NaMn(SCN)3·3H2O (space group P-3)
functional: r2SCAN+rVV10 and HSE06
static dielectric constant ε0: 6